DFT results

MgZnO2 in P-4m2 (+3% shear strain between [100] and [001]) was studied in rigid-ion Morse (force field), where its ΔE vs. the undeformed cell equals 2.092 meV per atom and its σ_shear equals 1.883 GPa. VO2 in Imma was studied in DFT-PBEsol (remark: doubtful: it includes the strain energy of another functional's geometry), where its total energy with respect to the I4/mmm structure equals 29.67 meV per atom. NbRuCa2O6 in P4/mmm (external pressure of 1.5 GPa) was studied in DFT-PBEsol, where its total magnetic moment per atom equals 0.0 μB/atom. Ba2ZrPbO6 in I4/m was studied in DFT (LDA) (remark: doubtful), where its harmonic mean of the directional hole effective masses equals 1.831 mₑ.